| Formula | System | Functional | Remark | Result |
|---|---|---|---|---|
| amorphous InGaZnO₄ | O atom (bonded to 1 In and 3 Ga at 1.85 to 2.17 Å), defect-free, quenched sample 5 | HSE06 on r2SCAN geometries | such values missed their lab check; a learned potential made the glass; the sign means little, as η is near 1 | quadrupole coupling C_Q of ¹⁷O -3.03 MHz |
| amorphous SiO₂ film surface with an areal OH density of 4.1/nm² | reaction [C5H13O2Si]* + Ru(tmm)(CO)3 → [C5H13O2Si]Ru(tmm)(CO)2* + CO (Ru(tmm)(CO)3 = tricarbonyl(trimethylenemethane)ruthenium) at a full inhibitor layer of trimethoxy(propyl)silane (bound by Si(nPr)(OMe)3 + H* → SiC5H13O2* + CH4O; 2.8 per nm²), 1.45 nm² cell | optB88-vdW//r2SCAN+rVV10 | not checked against measurements; one patch of a glass that a learned potential made; the slab has a lower form | reaction energy (from the separated reactants to the adsorbed products) 0.90 eV |